Calculations on ordered Sn₀.₂₅Si₀.₇₅ (No. 156) (in the GeSi₃ lattice) with PET-OMat-S (machine-learned potential) yield a lowest optical phonon frequency at Γ (imaginary shown as negative) of 36.37 1/cm.

With GFN1-xTB (tight binding), we obtain for PbSi4C5 (I-4) a lowest optical phonon frequency at Γ (imaginary shown as negative) of 160.2 1/cm.

Calculations on boron nitride (BN) (No. 187) (-2.4% (0001) biaxial strain) with r2SCAN+rVV10 yield a lowest optical phonon frequency at Γ (imaginary shown as negative) of 54.01 1/cm.

Calculations on ruthenium metal (Ru) (-1.6% (101̄0) biaxial strain) with GFN1-xTB (tight binding) yield a lowest optical phonon frequency at Γ (imaginary shown as negative) of 166.8 1/cm.

With PBEsol, we obtain for rutile stannic oxide (uniaxial [001] strain of -3%) a lowest optical phonon frequency at Γ (imaginary shown as negative) of 96.22 1/cm.

With PET-OMat-S (machine-learned potential), we obtain for RuCo₂IrSi₈ (No. 160) a lowest optical phonon frequency at Γ (imaginary shown as negative) of 63.35 1/cm.

Calculations on Ta₃VC₄ (No. 47) with PET-OMAD-S (machine-learned potential) yield a lowest optical phonon frequency at Γ (imaginary shown as negative) of 66.77 1/cm.

Calculations on ZrHfO4 (R-3m) (on the lattice of ZrTiO4) with PBEsol yield a lowest optical phonon frequency at Γ (imaginary shown as negative) of 125.5 1/cm, a mean electronic dielectric constant ε∞ of 5.547, a long-wavelength index of refraction (isotropic average) of 2.355 and a birefringence n∥ − n⊥ relative to the optic axis of 0.013.

Calculations on MoReCo₂P₂ (No. 31) with PET-OMat-S (machine-learned potential) yield a lowest optical phonon frequency at Γ (imaginary shown as negative) of 118.8 1/cm.

Calculations on trinickel silicide (Ni₃Si) (No. 221) with SevenNet-l3i5 (machine-learned potential) yield a lowest optical phonon frequency at Γ (imaginary shown as negative) of 160.8 1/cm.

With PBEsol, we obtain for B20 cobalt monosilicide a lowest optical phonon frequency at Γ (imaginary shown as negative) of 201.3 1/cm.

Calculations on HfNiSi (F-43m) (-1.5% biaxial strain in the (001) plane) with PET-OMat-S (machine-learned potential) yield a lowest optical phonon frequency at Γ (imaginary shown as negative) of 245.8 1/cm.

Calculations on magnesium tantalate (MgTa₂O₆) (No. 113) with SevenNet-0 (machine-learned potential) yield a lowest optical phonon frequency at Γ (imaginary shown as negative) of 66.52 1/cm.

With PBEsol, we obtain for α-yttrium (+1.5% strain along [112̄0], no Poisson relaxation) a lowest optical phonon frequency at Γ (imaginary shown as negative) of 90.78 1/cm.

Calculations on MnCoPtNi (Pmmm) with PET-OMat-S (machine-learned potential) yield a lowest optical phonon frequency at Γ (imaginary shown as negative) of 143.6 1/cm.

With PBE, we obtain for CaAgAs (P-62m) a lowest optical phonon frequency at Γ (imaginary shown as negative) of 70.91 1/cm.

With PBEsol, we obtain for MoWO6 (P4/mmm) (+1% biaxial strain in the (001) plane) a lowest optical phonon frequency at Γ (imaginary shown as negative) of -403.6 1/cm.

With PBEsol, we obtain for CsRbO (No. 216) (-1% (001) biaxial strain) a lowest optical phonon frequency at Γ (imaginary shown as negative) of 97.74 1/cm and a mean electronic dielectric constant ε∞ of 4.090.

With PBEsol, we obtain for hcp Cu (P63/mmc) (+3% biaxial strain in the (11-20) plane) a lowest optical phonon frequency at Γ (imaginary shown as negative) of 89.02 1/cm.

With PBEsol, we obtain for Ga2Al2B3As7 (I-4m2) a lowest optical phonon frequency at Γ (imaginary shown as negative) of 51.85 1/cm.

Calculations on niobium dioxide (NbO₂) (No. 166) with r2SCAN+rVV10 yield a lowest optical phonon frequency at Γ (imaginary shown as negative) of 199.0 1/cm.

With PET-MAD-S 1.6 (machine-learned potential), we obtain for gallium(III) phosphide (GaP) (+1.5% [110]/[001] shear strain) a lowest optical phonon frequency at Γ (imaginary shown as negative) of 347.1 1/cm.

With PBE+D3(BJ), we obtain for WSSe (No. 6) (-3.6% (001) biaxial strain) a lowest optical phonon frequency at Γ (imaginary shown as negative) of 29.35 1/cm.

Measurements on BaTiO3 (P4mm) at ambient pressure find an electronic permittivity of 5.4 and a refractive index of 2.4 (average). Measurements on BaTiO3 (tetragonal, P4mm) at ambient pressure find a size of the birefringence of 0.055 (single crystal, at 589 nm, 298 K, optically negative, nc < na). With PBE, we obtain for rhombohedral BTO (at 15 GPa) a lowest optical phonon frequency at Γ (imaginary shown as negative) of 60.53 1/cm, a mean electronic dielectric constant ε∞ of 6.574, a long-wavelength index of refraction (isotropic average) of 2.564 and a birefringence n∥ − n⊥ relative to the optic axis of -0.010.